{"formula": "bare Si(111)-2×2 with adatoms", "case": "band of the Si-B stretch of BH2 bonded to Si (one mode per cell) at the reacting site after the step BH3(g) → BH2* + H* (at an adatom and the nearest rest atom (bare Si and bare Si)), lateral cell size 1.5 nm²", "xc": "r2SCAN+rVV10", "remark": "not checked against measurements; the product may have lower forms", "infrared intensity (per cell, field normal to the surface) [km/mol]": 1.4}